compound & symmetry & system & theory & remark & ΔE$_f$ [eV/atom] & experimental value \\
\hline
monoclinic In$_2$GaSb$_2$P & Cm & - & PET-MAD-S 1.6 (machine-learned potential) & - & -0.26 & - \\
monoclinic W$_4$FeNiB$_4$ & C2/m & - & r²SCAN & doubtful: it includes the strain energy of another functional's geometry & -0.39 & - \\
Cs2Se & P63/mmc & - & GGA-PBE & - & -1.01 & - \\
trigonal SnPtS$_4$ & P$\bar{3}$m1 & - & LDA & doubtful: it includes the strain energy of another functional's geometry & -0.51 & - \\
tetragonal V$_2$AgO$_4$ & I4$_1$/amd & ferromagnetic configuration & r²SCAN & doubtful: it includes the strain energy of another functional's geometry & -2.06 & - \\
tetragonal Ba$_2$SbI & P4/mmm & - & PET-MAD-S 1.6 (machine-learned potential) & - & -1.68 & - \\
C49 ZrSi$_2$ & - & - & WC & doubtful: it includes the strain energy of another functional's geometry & -0.73 & formation enthalpy -159 kJ/mol (C49, 298 K) \\
monoclinic Pd$_2$GeSi & P2$_1$/m & - & GGA-PBE & - & -0.49 & - \\
monoclinic In$_5$PAs$_4$ & Cm & - & r²SCAN & - & -0.39 & - \\
hexagonal SmNd & P6$_3$/mmc & - & MACE-MPA-0 (machine-learned potential) & - & 0.00 & - \\
tetragonal SnCuO$_2$ & P4/nmm & - & PBE+D3(BJ) & - & -0.87 & - \\
trigonal TiWN$_2$ & P3m1 & - & MS2 & doubtful: it includes the strain energy of another functional's geometry & -0.99 & - \\